Computed values

Task: estimate the r2SCAN result for the P-4m2 phase of Si3Ge with boron substituted for 6.25% of its germanium atoms (7.5×10²⁰ dopants per cm³) (long-range-ordered alloy, regularly spaced neutral dopants, constrained to the pristine r2SCAN cell) (remark: the same calculation in HSE06 missed its lab check).
Answer: change from spin-orbit coupling in the optical effective mass (undoped host with as many holes in rigid bands) 5 %